Computed values

Q: What does r²SCAN+rVV10 give for a surface Si atom (bonded to Si and Ge, and to 2 O of the adsorbate; 0.4 Å below the adsorbate-free surface's top heavy atom) beside reacted H2O2 (split into OH (on Ge and Si) and OH (on Si)) on bare Si0.5Ge0.5(100), with buckled dimers (p(2×2)) (coverage 0.82 per nm²) (remark: one random arrangement of the alloy; other products may be lower)?
A: The r(Si-Si) is 2.37 Å, the d(Si–Ge) is 2.40 Å, the minimum Si–O bond distance to the adsorbed species is 1.65 Å and the d_max(Si–O) to the adsorbate is 1.73 Å.